indium gallium sulfide InGaS2, two-dimensional crystal / TPSS (remark: doubtful) / ionization potential: 6.23 eV
WTi3Se5TeS2 (space group P3m1, No. 156), +4.5% shear strain between [1-100] and [0001] / vdW-DF (remark: doubtful: it includes the strain energy of another functional's geometry) / E_strain: 0.965 meV per atom